Calculated properties

crystal	space group	case	method	remark	electron affinity (EA) [eV]
Ca2Ti2MnO8	C2/m	(110) surface, 5.2 Å film	optB88-vdW	-	3.78
In2NP	P3m1	(11-20) surface, 5.8 Å film	PW91	-	4.55
PtSnSe$_{4}$	C2/m, monoclinic	ultrathin sheet, thickness of 3 layers	r2SCAN+D3(BJ)-ATM	-	4.95
BiSbTe$_{3}$	R3m, rhombohedral	ultrathin sheet, thickness of 2 layers	LDA	-	4.66
zinc-blende CdO	-	(110) surface plane, 14.2 Å thick layer	LDA	-	5.78
InSb	-	(110) surface slab, around 9 Å in thickness	SCAN	-	3.96
Zn$_{3}$S$_{2}$Se	P3m1, trigonal	(11$\bar{2}$0) surface plane, 7.7 Å thick layer	HSEsol	-	3.26
molybdomenite (PbSeO$_{3}$)	-	ultrathin sheet, thickness of 2 layers	rVV10	-	2.98
LaSO	Cmce, orthorhombic	(110) surface plane, 8.0 Å thick layer	revTPSS	-	1.45
SnHfS$_{4}$	Imma, orthorhombic	(110) surface plane, 7.7 Å thick layer	optB88-vdW	-	5.50
Sb$_{2}$SeTe$_{2}$	-	ultrathin sheet, with +1.2% equibiaxial strain applied in the sheet plane	HSE06	-	4.54
Li$_{4}$NH	I4$_{1}$/a, tetragonal	(001) surface plane, 4.9 Å thick layer	LDA	-	1.64
WS$_{2}$	-	ultrathin sheet	PBE	-	3.91
SrS	-	(001) surface slab, thickness ~9 Å, Pb replacing the outermost Sr atoms	r2SCAN	-	3.18
ordered Ge$_{0.5}$Si$_{0.5}$O$_{2}$	P2$_{1}$/c, monoclinic	(010) surface plane, 8.6 Å thick layer	PBEsol	-	5.44
InCr3O4Cl4	-	sheet	LDA	doubtful	5.19